We ran DFT (r2SCAN) on Ba4(CN2)N2 in #62 and found that its electron m* (∥ b) is 0.65 m0, its me* along a is 1.1 m0 and its electron effective mass along c is 1.2 m0. When Sr2YNpO6 (strontium yttrium neptunium oxide) in #14 is calculated with DFT (r2SCAN), the electron m* (∥ b) is 24 m0 and the electron mass 2° off the c-axis is 27 m0. We ran DFT (r2SCAN) on Ca2TeO5 in C2/c and found that its electron effective mass along an axis tilted 20 degrees from [10−1] is 0.50 m0, its electron m* (∥ b) is 0.58 m0 and its electron effective mass along an axis tilted 2 degrees from [101] is 0.68 m0. When C18H16N2O in #2 is calculated with r2SCAN+rVV10, the electron effective mass m* along a direction tilted 11° from the reciprocal axis b* is 1.6 m0, the conduction-band effective mass at 10° from the a axis is 2.6 m0 and the electron effective mass in a direction tilted 8 degrees from the perpendicular to the ab plane is 26 m0. We ran DFT (r2SCAN) on β-HgCrO4 and found that its electron effective mass along c is 0.86 m0, its electron m* (∥ b) is 1.7 m0 and its me* along a is 7.1 m0. We ran r2SCAN+rVV10 on Cs2LiPa2Se6 (cesium lithium protactinium selenide) in #12 and found that its electron m* (∥ b) is 3.8 m0 and its me* along a is 6.9 m0. When C14H16 in #2 is calculated with r2SCAN+rVV10, the electron effective mass m* along a direction tilted 10° from the reciprocal axis b* is 3.8 m0, the electron mass 4° off the c-axis is 4.3 m0 and the electron eff. mass (5° off the (100) normal) is 17 m0. We ran DFT (r2SCAN) on SrHgO2 in R-3m and found that its me* in the ab plane is 0.96 m0 and its electron effective mass along c is 0.36 m0. When BaCa6O(PO4)4 in #166 is calculated with DFT (r2SCAN), the me* in the ab plane is 0.67 m0 and the electron effective mass along c is 0.62 m0. We ran DFT (r2SCAN) on Y2MgHfO6 (yttrium magnesium hafnium oxide) in #146 and found that its me* in the ab plane is 0.83 m0 and its electron effective mass along c is 0.57 m0. When ReO2F3 in #14 is calculated with r2SCAN+rVV10, the electron m* (∥ b) is 16 m0, the electron effective mass along an axis tilted 9 degrees from [101] is 34 m0 and the conduction-band effective mass at 25° from the a axis is 44 m0. We ran r2SCAN+rVV10 on Na2LiTlBr4 (sodium lithium thallium bromide) in #63 and found that its me* along a is 0.74 m0, its electron effective mass along c is 1.1 m0 and its electron m* (∥ b) is 3.5 m0. We ran DFT (r2SCAN) on AgNb(PO4)2 in #12 and found that its electron m* (∥ b) is 0.73 m0, its electron eff. mass (4° off the (100) normal) is 2.7 m0 and its electron mass 4° off the c-axis is 15 m0. When K3LiZn2F8 (potassium lithium zinc fluoride) in #164 is calculated with DFT (r2SCAN), the me* in the ab plane is 0.66 m0 and the electron effective mass along c is 0.72 m0. When Nb3SI4Br3 in #156 is calculated with r2SCAN+rVV10, the me* in the ab plane is 5.4 m0 and the electron effective mass along c is 1.3 m0. When PaOBr in #166 is calculated with r2SCAN+rVV10, the me* in the ab plane is 2.4 m0. We ran DFT (r2SCAN) on CaAuP (calcium gold phosphide) in #62 and found that its me* along a is 0.16 m0, its electron effective mass along c is 0.50 m0 and its electron m* (∥ b) is 0.70 m0. We ran DFT (r2SCAN) on NaCuCl2 in Pnma and found that its electron effective mass along c is 0.48 m0, its me* along a is 0.58 m0 and its electron m* (∥ b) is 0.74 m0. We ran r2SCAN+rVV10 on Li2Ba2AsP in #187 and found that its me* in the ab plane is 0.39 m0 and its electron effective mass along c is 0.59 m0. When Rb2MgO2 in Ibam is calculated with DFT (r2SCAN), the me* along a is 0.35 m0, the electron effective mass along c is 0.35 m0 and the electron m* (∥ b) is 0.40 m0. We ran r2SCAN+U on Ra2YUO6 (radium yttrium uranium oxide) in #87 and found that its me* in the ab plane is 4.5 m0 and its electron effective mass along c is 3.8 m0. We ran r2SCAN+U on GeVO4 in #109 and found that its me* in the ab plane is 3.5 m0 and its electron effective mass along c is 5.8 m0. When LuTa3O9 (lutetium tantalum oxide) in #11 is calculated with DFT (r2SCAN), the electron m* (∥ b) is 0.79 m0, the electron mass 26° off the c-axis is 1.2 m0 and the electron eff. mass (26° off the (100) normal) is 3.5 m0. When Ga2SeO6 in P42/mnm is calculated with DFT (r2SCAN), the me* in the ab plane is 0.28 m0 and the electron effective mass along c is 0.24 m0. We ran r2SCAN+rVV10 on C2H8Co3O10S2 in #14 and found that its electron m* (∥ b) is 13 m0. We ran r2SCAN+U on CuZnNiF6 (copper zinc nickel fluoride) in #102 and found that its me* in the ab plane is 2.6 m0. When monoclinic Gd2W3O12 is calculated with DFT (r2SCAN), the electron effective mass along an axis tilted 18 degrees from [10−1] is 1.6 m0, the electron m* (∥ b) is 2.3 m0 and the electron effective mass along an axis tilted 6 degrees from [101] is 3.7 m0. We ran r2SCAN+rVV10 on C6H5NO4S in #14 and found that its electron m* (∥ b) is 3.4 m0 and its me* along a is 5.8 m0. When KSb2Se4 in #2 is calculated with r2SCAN+rVV10, the conduction-band effective mass at 18° from the a axis is 0.30 m0, the conduction-band effective mass at 25° to the b direction is 1.2 m0 and the electron effective mass along an axis tilted 13 degrees from [1−11] is 1.9 m0. When K3Bi3USe8 (potassium bismuth uranium selenide) in #166 is calculated with r2SCAN+rVV10, the me* in the ab plane is 7.4 m0 and the electron effective mass along c is 22 m0. We ran DFT (r2SCAN) on Mg2In3VS8 (magnesium indium vanadium sulfide) in #166 and found that its me* in the ab plane is 9.5 m0 and its electron effective mass along c is 3.2 m0. When Rb2HfSi2O7 in #11 is calculated with DFT (r2SCAN), the conduction-band effective mass along the [101] axis is 0.51 m0, the electron m* (∥ b) is 0.51 m0 and the electron effective mass along an axis tilted 13 degrees from [10−1] is 0.64 m0.